When Si6Ge5C (P31m, trigonal) is calculated with GFN1-xTB (tight binding), the bulk modulus is 91 GPa.
When MgZn3Se2Te2 (Cmm2, orthorhombic) is calculated with PBEsol, the bulk modulus is 52 GPa.
When Sr2CuAgZn (Cm) is calculated with MACE-MPA-0 (machine-learned potential), the bulk modulus is 29 GPa.
When MnFe2Pt4Ni4 (Immm) is calculated with SevenNet-0 (machine-learned potential), the bulk modulus is 177 GPa.
We ran PBEsol on MgCd4S3Se2 (R3m) and found that its bulk modulus is 56 GPa.
We ran MACE-MPA-0 (machine-learned potential) on Ba2ZrTaO6 (Fm-3m, cubic) and found that its bulk modulus is 147 GPa.
We ran MACE-MPA-0+D3(BJ) (machine-learned potential) on CsRbSnBr6 (F-43m, cubic) and found that its bulk modulus is 11 GPa.
When Mo3Ni (Pm-3n, cubic) is calculated with PET-OMat-S (machine-learned potential), the bulk modulus is 238 GPa.
When Cd4Zn2S3Te3 (Cm, monoclinic) is calculated with Stillinger-Weber (force field), the bulk modulus is 58 GPa.
When Cs4BeP2 (R-3m, rhombohedral) is calculated with LDA, the bulk modulus is 18 GPa.
When Y3Pd2 (P4/mbm) is calculated with MEAM (force field), the bulk modulus is 95 GPa.
We ran r²SCAN on Sr2Au3Ga (Pmm2) and found that its bulk modulus is 55 GPa.